Crystal; Space group; System; Functional; Remark; Result; experiment
monoclinic ordered Ga₁.₅Al₀.₅Se₀.₅Te₂.₅; Cm; N substituting for Se, 1 out of 5; r²SCAN; -; ΔE_sub 2.82 eV; -
(101)-oriented tetragonal Fe₂Ni₃Cu surface; P4/mmm; thickness t = 12.1 Å; r2SCAN+rVV10; -; WF 4.38 eV; -
TiMnRuSi; F-43m; neutral Ru-on-Ti antisite, 32-atom cell; r²SCAN; -; "mean radial displacement of the defect's first coordination shell (positive outward) -0.003 Å; maximum atomic displacement in the host lattice 0.059 Å"; -
orthorhombic MgYCu; Pbcm; In substituting for Mg, 1 out of 8; PBEsol; -; density of states N(E) averaged over approximately EF ± 0.4 eV 0.694 states/eV per atom; -
Ca3ZrPd4; P4/mmm; (110) surface, 12.0 Å film; HSE06; -; WF 3.23 eV; -
(001)-oriented monoclinic ScWN₃ surface; P2₁/m; thickness t = 7.5 Å; MS2; -; VBM depth below vacuum 5.43 eV; -
(110)-oriented tetragonal PdCuZnAl surface; P4mm; thickness t = 12.9 Å; LDA; -; WF 4.82 eV; -
monoclinic SrZn₂F₆; C2/m; -; r²SCAN; -; "cell parameter a 10.19 Å; unit-cell edge length b 4.010 Å; length of lattice vector c 7.388 Å"; -
tetragonal LaAgO; P4/nmm; -; SevenNet-l3i5 (machine-learned potential); -; atomic volume 22.6 A^3/atom; -
(001)-oriented cubic In surface; P4₁32; thickness t = 4.0 Å; WC; doubtful: it includes the strain energy of another functional's geometry; surface energy per unit area 0.54 J/m^2; In (I4/mmm): mean surface energy = 0.63 J/m² (generally measured just below the melting point)
monoclinic SiO₂; Cc; Br substituting for O (site 2 of 4), 1 out of 24; PBEsol+D3(BJ); -; "M_tot per cell 1 Bohr magnetons; maximum site-projected spin moment 0.492 Bohr magnetons"; -
(001)-oriented orthorhombic Ag₄Cu surface; Cmcm; thickness t = 6.0 Å; LDA; doubtful: the k-mesh, or the interpolation on it, may be too coarse; density of states N(E) averaged over approximately EF ± 0.2 eV 0.343 states/eV per atom; -
WPd4; I4/m; -; PBEsol; -; density of states N(E) averaged over approximately EF ± 0.4 eV 0.690 states/eV per atom; -
Cd4HgZn3Se8; P3m1; As substituting for Se (site 4 of 8), 1 in 24; PBEsol; -; ΔE_sub 1.96 eV; -
W2Al; P-3m1; (11-20) surface, 6.6 Å film; r²SCAN; -; calculated band gap 0.00 eV; -
tetragonal CdIn₂Se₄; I4̄2m; neutral In-on-Cd antisite, supercell size: 28 atoms, reference: pure elements; SCAN+rVV10; doubtful: it includes the strain energy of another functional's geometry; E_form 0.82 eV; -